## non-crystalline InGaZnO4, In atom (bonded to 6 O; 2.42 Å from the defect) at interstitial H (charge -1; as a hydroxyl; nearest metals Zn at 2.3 Å, In at 2.4 Å, Zn at 2.4 Å, Zn at 2.5 Å and Zn at 2.8 Å)
r²SCAN results
remark: such values missed their lab check, which had only other elements; a learned potential made the glass; it may ionize in a larger cell; metals trap two of the electrons, and in HSE06 such forms are almost never as stable as charge +1; includes a lasting rearrangement of the glass
indium-115 quadrupolar coupling C_Q: -139 MHz
asymmetry parameter of the nuclear quadrupole interaction: 0.85